First-principles data

| Crystal | Symmetry | Functional | Orbital magnetic moment of silicon with spins along the a axis [μB] | Si orbital magnetic moment (spin quantization axis along b) [μB] |
|---|---|---|---|---|
| orthorhombic ScFe4Si2 | Pnnm | r2SCAN with spin–orbit coupling | -0.001 | -0.003 |